Calculations on W2IrAg (Pmmm, orthorhombic) with MACE-MPA-0 (machine-learned potential) yield a volume of 15.6 Å³/atom.
Calculations on SnCGeSi5 (Pmm2, orthorhombic) with PET-OMat-S (machine-learned potential) yield a volume of 19.4 Å³/atom.
Calculations on V4Al3 (I4/mmm, tetragonal) with rSCAN yield a volume of 14.2 Å³/atom.
Calculations on SbS2 (C2/m, monoclinic) with BEEF-vdW yield a volume of 26.1 Å³/atom.
With r²SCAN, we obtain for NbVFe (Imma, orthorhombic) (under biaxial strain of -2.4% in the (010) plane) a volume of 13.3 Å³/atom.
Calculations on NaYSeTe (R3m, rhombohedral) with DFT-LDA yield a volume of 26.7 Å³/atom.
Calculations on GaScIn2N4 (Cm) with HSE yield a volume of 11.4 Å³/atom.
Calculations on Zr4AgGa (I422, tetragonal) with r²SCAN yield a volume of 20.8 Å³/atom.